{"formula": "amorphous Si32Al28B20Zn20 oxide", "xc": "r²SCAN+rVV10", "remark": "a learned potential made the glass", "harmonic heat capacity at 500 K [kJ/(kg K)]": 0.898, "harmonic heat capacity at 600 K [kJ/(kg K)]": 0.953}